Computed values

## BiGaTh in Cmcm
r²SCAN+rVV10 results
density: 10.45 g/cm³
cohesive energy: 4.39 eV/atom
states at Fermi level: 0.489 per eV per atom

## Mg₂AgKF₆ in I4̄2m
DFT-r2SCAN results
density: 4.20 g/cm³
cohesive energy: 4.41 eV/atom

## RuSrH₈ in P2₁/m
r²SCAN+rVV10 results
density: 3.69 g/cm³
energy above competing phases: 7 meV/atom
cohesive energy: 3.04 eV/atom

## RhMgH in P4/mmm
DFT-r2SCAN results
density: 6.44 g/cm³
energy above competing phases: -30 meV/atom
cohesive energy: 3.62 eV/atom
states at Fermi level: 0.24 per eV per atom

## LiNi2Si in Fm-3m
DFT-r2SCAN results
density: 6.13 g/cm³
energy above competing phases: -47 meV/atom
cohesive energy: 4.37 eV/atom
states at Fermi level: 0.54 per eV per atom

## BeCaC in P4/nmm
r²SCAN+rVV10 results
density: 2.37 g/cm³
cohesive energy: 4.73 eV/atom
states at Fermi level: 0.266 per eV per atom

## CuNa₂P in Cmcm
rev-vdW-DF2 results
density: 2.99 g/cm³
energy above competing phases: -39 meV/atom

## BiSrK in P6₃/mmc
DFT-r2SCAN results
density: 5.00 g/cm³
energy above competing phases: 12 meV/atom
cohesive energy: 2.52 eV/atom

## YLiSe₂ in P3m1
r²SCAN+rVV10 results
density: 4.55 g/cm³
energy above competing phases: 10 meV/atom
cohesive energy: 4.80 eV/atom

## BeC2N3 in C2/m
r²SCAN+rVV10 results
density: 1.71 g/cm³
energy above competing phases: 649 meV/atom
cohesive energy: 5.41 eV/atom
states at Fermi level: 0.10 per eV per atom

## Sr₃Cu₂CN₄ in C2
DFT-r2SCAN results
density: 4.71 g/cm³
cohesive energy: 4.67 eV/atom

## TlBH₄ in F4̄3m
r²SCAN+rVV10 results
density: 4.82 g/cm³
energy above competing phases: 14 meV/atom
cohesive energy: 3.06 eV/atom